{"formula": "PtV2Si2", "sg": "No. 127", "xc": "DFT (PBEsol)", "electronic DOS in a window of about ±0.4 eV centered on the Fermi energy [states/eV per atom]": 0.769}
{"formula": "AlPt9Ta2", "sg": "No. 123", "case": "neutral Ta vacancy, 24-atom cell", "xc": "r2SCAN meta-GGA", "electronic DOS in a window of about ±0.4 eV centered on the Fermi energy [states/eV per atom]": 0.439}
{"formula": "Pt9RuMg2", "sg": "No. 123", "xc": "HSE12s", "electronic DOS in a window of about ±0.4 eV centered on the Fermi energy [states/eV per atom]": 0.601}
{"formula": "Au2Ti", "sg": "No. 139", "case": "Ag atom occupying an Au lattice site, 1 in 18", "xc": "r2SCAN meta-GGA", "electronic DOS in a window of about ±0.4 eV centered on the Fermi energy [states/eV per atom]": 0.511, "spin polarization near EF [%]": 42.17, "M_tot per cell [μ_B]": 5.066, "largest single-site spin moment (m_max) [μ_B]": 0.498}
{"formula": "Ni3GeS4", "sg": "No. 121", "case": "Al atom occupying a Ni lattice site (site 1 of 2), 1 in 12", "xc": "r2SCAN meta-GGA", "electronic DOS in a window of about ±0.4 eV centered on the Fermi energy [states/eV per atom]": 0.683}
{"formula": "Ge3Si8C", "sg": "No. 8", "case": "neutral Ge vacancy (next to 1 C), 36-atom cell", "xc": "HSEsol+SOC", "electronic DOS in a window of about ±0.4 eV centered on the Fermi energy [states/eV per atom]": 0.113}
{"formula": "Si3C2Ge", "sg": "Pmn21", "case": "neutral C interstitial, 24-atom cell", "xc": "DFT-LDA", "electronic DOS in a window of about ±0.4 eV centered on the Fermi energy [states/eV per atom]": 0.144}
{"formula": "AgTeCl3F3", "sg": "No. 42", "xc": "HSE06 hybrid DFT", "electronic DOS in a window of about ±0.4 eV centered on the Fermi energy [states/eV per atom]": 0.154}